Computed values

| Compound | Space group | Theory | Remark | Computed band gap E_g [eV] | measured |
|---|---|---|---|---|---|
| indium(III) fluoride | Cmcm | HSE06 | - | 6.47 | InF3 (R-3c): band gap = 8.2 eV |
| CsLi2Tl2ScF8 | P-3m1 | G0W0 with spin-orbit coupling | - | 7.92 | - |
| AuGaTe2 | Ibam | HSE06 | - | 0.81 | - |
| titanium(IV) pyrophosphate | Fdd2 | HSE06 | - | 5.67 | - |
| BaSrRuH6 | F-43m | HSE06 | - | 3.39 | - |
| SnGe4Te5 | R3m | HSE06+D3 | - | 0.55 | - |
| Ba2AgF8 | Immm | HSE06 | - | 3.03 | - |
| AgAuSiSe3 | P21/c | HSE06 | - | 1.99 | - |
| Ag2PdO3 | C2/m | r2SCAN | - | 0.44 | - |
| CaAu2O4 | I41/a | r2SCANh | - | 3.00 | - |
| Cu2ZnSiTe3S | Cm | HSE06 | - | 1.20 | - |
| inverse spinel magnesium orthostannate | Imma | G0W0 with spin-orbit coupling | - | 5.49 | - |
| LuY6SbSe7 | F-43m | r2SCAN | - | 0.00 | - |
| NdBN2 | P21 | HSE06 | 4f levels left out | 2.75 | - |
| Sc4C3 | I-43d | r2SCAN+rVV10 | - | 0.54 | - |
| ZrTi3 | P6/mmm | r2SCAN | - | 0.00 | Ti0.75Zr0.25 (alloy, α (hcp), P63/mmc): band gap = 0 eV (a metal, no gap) |